DFT results

At the TM level, Cs4SnPb3Br12 in No. 87 (remark: doubtful: it includes the strain energy of another functional's geometry) shows a formation energy from the elements of -1.46 eV/atom. According to DFT-PBEsol, YFeB in No. 129 (ε_biax = +2% in the (001) plane) has a volume per atom of 15.9 Å³ per atom. At the DFT-PBEsol level, Mg6InAl in P4/mmm shows a volume per atom of 21.3 Å³ per atom. At the DFT-PBEsol level, Ni2CuAl in No. 59 shows a volume per atom of 11.2 Å³ per atom. At the r²SCAN+rVV10+SOC level, C2HBr5 in No. 62 (at a pressure of 1.5 GPa) shows a hole effective mass (harmonic mean over directions) of 2.169 m_0. According to PBE+U, NaYV3O8 in P3m1 has a unit-cell parameter a of 5.885 Å and a cell parameter along the c axis of 5.270 Å. According to PBEsol+DMFT, Rh4Zn3As in No. 139 has a largest screened d-shell local moment in the paramagnetic phase of 0.033 μB, a largest instantaneous d-shell magnetic moment of 1.107 μB and a mass enhancement m*/m of 1.107. According to BLYP, HfNbMo2N4 in No. 164 (33% unlike-species pairs, P-3m1 ordering) has an average DOS within approximately ±0.4 eV of the Fermi level of 0.506 states/eV per atom.